With PBEsol, we obtain for the ordered Zr₀.₅Ti₀.₅O₂(100) surface (#113) (9.4 Å film) a surface energy of 0.9 J/m2. With SOGGA, we obtain for the (101) surface of aluminum antimonide (AlSb) (#136) (11.3 Å film) (remark: doubtful: it includes the strain energy of another functional's geometry) a surface energy of 0.6 J/m2.